- Y$_4$Mg$_3$Pt$_2$ in P2/m: r²SCAN density of states at the Fermi energy 0.69 per eV per atom
- La$_3$Cu$_4$Zn$_4$ in Immm: r²SCAN Drude plasma energy ħΩ_p 4.23 eV, square root of the mean-square Fermi velocity 4.85 ×10⁵ m/s, interconnect figure of merit ρλ 14.2 ×10⁻¹⁶ Ω m², smallest principal plasma frequency 3.49 eV, ω$_p$,max 4.63 eV, figure of merit ρλ along the optimal transport axis 12.0 ×10⁻¹⁶ Ω m²
- Mo3Cr in Fm-3m: r²SCAN formation enthalpy 0.12 eV/atom
- RuAl3 in P42/mnm: r²SCAN compression modulus 123 GPa
- V$_3$TeCl$_7$ in P3m1: HSE06 calculated band gap 2.22 eV
- LaRuSn2 in Cmcm: r²SCAN volume-normalised absorption cross-section of a small spherical particle in water over 400–700 nm 18 μm²/μm³, volume-normalised absorption cross-section of a small spherical particle in water over 700–1350 nm 7.9 μm²/μm³
- Hf3Zr3Al2 in R32: r²SCAN shear modulus G 57.8 GPa, tensile modulus 147 GPa, Poisson coefficient 0.27, density 8.58 g/cm³, hydrostatic bulk modulus 105 GPa, A^U 0.19
- NiAgAu4 in P4/mmm: r²SCAN atomic volume 16.3 Å3/atom
- Cs$_2$WBrF$_6$ in C2/m: HSE06 largest absolute integrated magnetization in any W atomic sphere 0.44 μB
- AuHf3N2 in P63/mmc: r²SCAN d$_{NN}$(Hf–N) 2.24 Å, d$_{NN}$(Au–Hf) 2.89 Å
- Zr$_2$PdZn$_2$ in P4/mbm: r²SCAN electron occupation of the 4d subshell per zirconium atom 3.3, occupied Zr 4d band center relative to the Fermi level -1.62 eV, electron occupation of the 4d subshell per palladium atom 9.3, occupied Pd 4d band center relative to the Fermi level -3.10 eV, electron occupation of the 3d subshell per zinc atom 9.9, occupied Zn 3d band center relative to the Fermi level -7.20 eV
- Ca$_2$Fe(BO$_3$)$_2$ in P$\bar{1}$: r2SCAN+U d$_{NN}$(B–O) 1.36 Å, d$_{NN}$(Fe–O) 2.05 Å, d$_{NN}$(Ca–O) 2.38 Å